DFT results

magnesium monoxide (MgO), V_O-B_Mg complex, charge 0, spin 1/2, about Cs symmetry, nucleus: Mg with 5 O at 2.05 to 2.13 Å and 1 B at 2.48 Å, 2.48 Å from the atom with the most spin, mean of 2 alike / r²SCAN on HSE06 geometries (remark: the isotropic part lacks core polarization) / A_iso(²⁵Mg): -8.71 MHz / b(²⁵Mg) = (A∥ − a)/2: -0.98 MHz